Calculated properties

When tetragonal Ca4GeTe5 (I4/mmm) is calculated with DFT (PBEsol), the cell volume per atom is 30 Å³/atom.

When Sn3Cd2S5 (C2/m) is calculated with HSE06 hybrid DFT, the cell volume per atom is 23 Å³/atom.